Calculated properties

With ωB97M-V//ωB97X-D3(BJ), we obtain for gaseous AgCl(PH3) (name: chloro(phosphine)silver) an Ag 5s AO contribution to the excess-electron MO (optimized anion) of 36 %, a H 1s AO contribution to the excess-electron MO (optimized anion) of 20 %, a P 3p AO contribution to the excess-electron MO (optimized anion) of 16 %, a P 3s AO contribution to the excess-electron MO (optimized anion) of 6 %, a Cl 3p AO contribution to the excess-electron MO (optimized anion) of 4 % and a fraction of the relaxed anion's excess-electron orbital outside the occupied free-atom shells of 18 %.